r²SCAN predicts that the orthorhombic Sc₅AsS₄ (011) surface in #71 (terminated by S over Sc, S, Sc, S, Sc and S) has a work function of 3.59 eV.
HSE predicts that the orthorhombic YAgZrS₄ (001) surface in #74 (terminated by Ag over 2 S, from the bulk band edges) has an electron affinity of 4.35 eV.